Calculated properties

Tl3Np2TiS6 in #12; r2SCAN; effective density of states in the valence band at 300 K 5.9e+19 cm⁻³; VB1–VB2 splitting in the spin channel of the VBM 0.03 eV; E_VBM − E_VBM(opposite spin) 1.17 eV
Mn3FeO8 in #166; r²SCAN+U+rVV10; effective density of states in the valence band at 300 K 1.1e+20 cm⁻³; VB1–VB2 splitting in the spin channel of the VBM 0.37 eV; E_VBM − E_VBM(opposite spin) 0.24 eV
RbCr2Cl6 in #162; r²SCAN+U+rVV10; effective density of states in the valence band at 300 K 9.5e+20 cm⁻³; VB1–VB2 splitting in the spin channel of the VBM 1.77 eV; E_VBM − E_VBM(opposite spin) 2.82 eV
Tl2PtNp3O12 in #166; r2SCAN; effective density of states in the valence band at 300 K 5.1e+19 cm⁻³; VB1–VB2 splitting in the spin channel of the VBM 0.05 eV; E_VBM − E_VBM(opposite spin) 0.02 eV
Ce3O4Br in #63; r²SCAN+U; effective density of states in the valence band at 300 K 8.9e+20 cm⁻³; VB1–VB2 splitting in the spin channel of the VBM 0.00 eV
LiCrGe2O6 in #14; r²SCAN+U; effective density of states in the valence band at 300 K 3.6e+20 cm⁻³; VB1–VB2 splitting in the spin channel of the VBM 0.00 eV; E_VBM − E_VBM(opposite spin) 0.98 eV
RbSn(SO4)2 in P-3; r2SCAN; effective density of states in the valence band at 300 K 2.1e+21 cm⁻³; VB1–VB2 splitting in the spin channel of the VBM 2.55 eV; E_VBM − E_VBM(opposite spin) 2.52 eV
Li2CaUCl8 in #2; r²SCAN+U; effective density of states in the valence band at 300 K 9.4e+20 cm⁻³; VB1–VB2 splitting in the spin channel of the VBM 0.02 eV; E_VBM − E_VBM(opposite spin) 0.92 eV